zinc-blende indium(III) phosphide, Cd-for-In substitution adjacent to a N-for-P substitution, q = -1, C3v / r2SCAN / mean N–In distance over 3 neighbors of the defect N atom in a 64-site cell with one k-point: 2.208 Å / total magnetic moment (spin contribution): 0 Bohr magnetons